Computed values

single Co adatom on fcc Co(111) by RPBE => d_min(adatom–Co) at the saddle point of the lowest-energy hopping path 2.23 angstrom, zTS − z_top(clean) for the lowest-barrier hop 1.74 angstrom, Bader charge at the transition state for the most favourable hop 0.06 e, adatom local spin magnetic moment, magnitude, by Hirshfeld analysis at the saddle of the minimum-barrier hop 2.18 Bohr magnetons